In the lab, TiN (Fm-3m) shows a work function of 4.7 eV. Calculations on a (3 3 2)-oriented surface of titanium(III) nitride [Fm-3m, No. 225] (bulk-terminated steps on Ti-terminated (111) terraces, second most stable edge termination in PBEsol at chemical potentials midway between the elemental limits, lowest-coordinated atom Ti (CN = 2), N deficit of 0.33 per step period versus bulk plus terraces) with r2SCAN+rVV10 on rescaled PBEsol geometries (remark: not checked against measurements; run without spin, though a magnetic state lies lower) yield a work function of 4.4 eV.